Simulation summary

Within PBEsol+D3(BJ), Rb₂SCl₆ (Fm3̄m, #225) (+0.5% axial strain in the [111] direction) is found to have a volume of 25 Å^3/atom.

MgTiRhGa (F4̄3m, #216) was studied in GGA-PBEsol, where its volume equals 15 Å^3/atom.

Y₂AsN (P4/mmm, #123) (under 10 GPa) was studied in r²SCAN (remark: without LO-TO splitting), where its highest optical phonon frequency at Γ equals 322 1/cm.

SrMgZn2Ga2 (P-3m1) was studied in GGA-PBEsol (remark: without LO-TO splitting), where its highest optical phonon frequency at Γ equals 214 1/cm.